First-principles data

MnWB₄ (Immm)
functional: OFR2
net moment: 0.51 μB per atom